With PBE+U, we obtain for Na2Ni3VO8 (sodium nickel vanadium oxide) [Pc] a magnetic moment of 0.21 μ_B/atom.
With DFT (LDA), we obtain for Nb [Im-3m] a B0 of 196 GPa. Measurements on it find a bulk modulus of 173.03 GPa (low-temperature limit).
Calculations on intermetallic Nb2W5 [C2/m] with DFT (PBE) yield a density of states within about 0.2 eV of the Fermi energy of 0.423 states/eV per atom.
With PBE+U, we obtain for Gd9W4Sb (gadolinium tungsten antimonide) [P63/mmc] a formation energy of 0.09 eV per atom.